{"compound": "H at the Σ17 (410)[001] symmetric tilt grain boundary in fcc Cu", "system": "interstitial, 3.79 solute atoms per nm²", "method": "PBEsol + Landauer transport", "remark": "the same calculation in r2SCAN missed its lab check on pure metals' clean boundaries; may not be converged", "excess specific resistance relative to the clean boundary [fΩ m²]": 0.067, "RA [fΩ m²]": 0.195, "mean reflection coefficient for electrons [%]": 18.2, "Landauer conductance per unit area [×10¹⁵ S/m²]": 0.9323}
{"compound": "Cl at the Σ3 (111)[1-10] symmetric tilt grain boundary in bcc Mo", "system": "substitutional at Mo site, 5.82 solute atoms/nm²", "method": "PBEsol + Landauer transport", "remark": "the same calculation in r2SCAN missed its lab check on pure metals' clean boundaries; the solute changed the boundary's structure; may not be converged", "excess specific resistance relative to the clean boundary [fΩ m²]": 0.483, "RA [fΩ m²]": 1.26, "mean reflection coefficient for electrons [%]": 61.0, "Landauer conductance per unit area [×10¹⁵ S/m²]": 0.4863}
{"compound": "F-decorated hcp Ru (10 -6 -4 1)/(8 -6 -2 -9) 70° asymmetric GB", "system": "energetically lowest configuration sampled, 1.99 solute atoms per square nanometre", "method": "PBEsol + Landauer transport", "remark": "the same calculation in r2SCAN missed its lab check on pure metals' clean boundaries; the solute changed the boundary's structure", "excess specific resistance relative to the clean boundary [fΩ m²]": 0.174, "RA [fΩ m²]": 0.937, "average electron reflection coefficient, incident from the (10 -6 -4 1) grain [%]": 56.9, "average electron reflection coefficient, incident from the (8 -6 -2 -9) grain [%]": 62.1, "Landauer conductance per unit area [×10¹⁵ S/m²]": 0.6356}
{"compound": "S_Al substitution at the Σ3 (112)[1-10] STGB in CsCl-type RuAl", "system": "1.15 solute atoms/nm²", "method": "LAK + Landauer transport", "remark": "the same calculation in r2SCAN missed its lab check on pure metals' clean boundaries; may not be converged", "excess specific resistance relative to the clean boundary [fΩ m²]": 0.026, "RA [fΩ m²]": 0.723, "mean reflection coefficient for electrons [%]": 49.7, "Landauer conductance per unit area [×10¹⁵ S/m²]": 0.6865}
{"compound": "Ru segregated at the fcc Rh Σ5 (310)[001] symmetric tilt GB", "system": "substitutional at Rh site, 1.09 solute atoms/nm²", "method": "PBEsol + Landauer transport", "remark": "the same calculation in r2SCAN missed its lab check on pure metals' clean boundaries; may not be converged", "excess specific resistance relative to the clean boundary [fΩ m²]": 0.009, "RA [fΩ m²]": 0.552, "mean reflection coefficient for electrons [%]": 56.5, "Landauer conductance per unit area [×10¹⁵ S/m²]": 1.023}